Computed values

Crystal  Case  Method  Remark  Z*(Al), mean [e]  Z*(Hf), mean [e]  Z*(O), mean [e]
tetragonal (P42/nmc) HfO2 with Al on 6.25% of the cation sites and compensating vacancies on 1.56% of the O sites  clamped to the polar phase's (001) plane at 0% biaxial strain, in its own lowest orientation, one quasi-random Hf30Al2O63 cell  r2SCAN+rVV10  the tetragonal cell is distorted, and is tetragonal only on average  3.08  5.17  -2.56